DFT results

At the DFT-r2SCAN level, tetragonal K2CuF4 [I4/mmm] shows a bulk modulus B of 47 GPa. Measurements on K2CuF4 (tetragonal) find a bulk modulus of 37.63 GPa (298 K, adiabatic, Hill average of measured single-crystal constants, Brillouin scattering).